DFT results

1. TiHfTe4 (space group Imma, no. 74), In dopant on a Hf site, sublattice concentration 1/4: HISS density of states within about 0.4 eV of the Fermi level 0.174 states/eV per atom
2. ZnCuHf4 (space group P4/mmm, no. 123): PBEsol (remark: without LO-TO splitting) highest zone-center phonon 173 cm-1
3. Sn6Au2Mn (001) (space group Immm, no. 71), 14.3 Å thick film: HSE06 spin polarisation near the Fermi level 1.18 %, largest spin moment on one atom 3.841 μB
4. AgCuGa (space group P-6m2), neutral Ag-on-Cu antisite, 36-atom cell, from the pure elements: HSE06 (remark: doubtful: it includes the strain energy of another functional's geometry) formation energy 0.24 eV
5. Cu8AuNi2 (001) (space group C2/m, no. 12), 5.5 Å thick film: PBEsol density of states within about 0.2 eV of the Fermi level 0.541 states/eV per atom
6. ScNi2Ag (space group P4/mmm): HSE06 density of states within about 0.4 eV of the Fermi level 0.298 states/eV per atom
7. Ga3NiCo2 (10-10) (space group P-3m1, no. 164), 3.5 Å thick film: r2SCAN computed band gap 0.00 eV
8. La4RuZn2 (space group C2/m): HSEsol density of states within about 0.2 eV of the Fermi level 0.668 states/eV per atom
9. Tl2KBr3 (space group Immm, no. 71): PET-OMat-S (machine-learned potential) lowest optical phonon at the zone centre (negative if imaginary) 28.03 cm⁻¹
10. Al2Ta3W3 (space group Pmm2, no. 25): PBEsol formation energy -0.11 eV/atom
11. Sr2IrZn (space group R3m), (11-20) surface, 6.5 Å film: MACE-MPA-0 (machine-learned potential) surface energy 0.64 J/m2
12. BiCaO2I (110) (space group Cmcm, no. 63), 10.5 Å thick film: LDA ionization potential 5.65 eV